First-principles data

Pt2CoPdNi4Si4 [I4mm] / r²SCAN / bulk modulus K: 222 GPa
Mg4Pd3In [P4/mmm] / r²SCAN / electronic DOS in a window of about ±0.4 eV centered on the Fermi energy: 0.324 states/eV per atom
Fe3As [P63/mmc], (0001) surface plane, 4.2 Å film / PBEsol / γ_surf: 1.43 J/m2
NiAlS2 [I-42d], (110) surface plane, 3.7 Å film / PBEsol+DMFT / largest persistent d-electron local moment in the paramagnet: 0.978 μB / largest instantaneous d-shell magnetic moment: 1.062 μB
V2Co [I4/mcm] / r²SCAN / V/N: 12.4 Å3/atom
CaY2Ag6 [P6/mmm], neutral Y vacancy, 27-atom cell / OFR2 / electronic DOS in a window of about ±0.4 eV centered on the Fermi energy: 0.542 states/eV per atom
YbPtGe [Pnma], (001) surface plane, 3.7 Å film / r²SCAN / WF: 2.86 eV
K2NaRhF6 [Fm-3m], (110) surface plane, 8.9 Å film / HSE06 / γ_surf: 0.46 J/m2
Ca3PdGa3Ge2 [P31m], Al substituting for Ge, 1 in 6 / MACE-MPA-0 (machine-learned potential) / ΔE_sub: 0.93 eV
Co2Ni [I4/mmm], (110) surface plane, 6.9 Å film / PBEsol / WF: 4.85 eV
Sr3Ca3Ga4P8 [C2] / LDA / effective mass of electrons: 0.38 m_e
HfFe6Ga6 [Immm], neutral v(Ga) defect (site 2 of 3), 26-atom cell, from the pure elements / PBEsol / E_f: 2.65 eV